Simulation summary

oxygen vacancy in low-density amorphous InGaZnO₄ (5.24 g/cm³), EF at the CBM, referenced to ½O₂ / hybrid DFT (HSE06) (remark: a learned potential made the glass; not checked against measurements) / formation energy spread (1σ) over sites at charge +2 0.66 eV / formation energy spread (1σ) over sites at charge 0 0.41 eV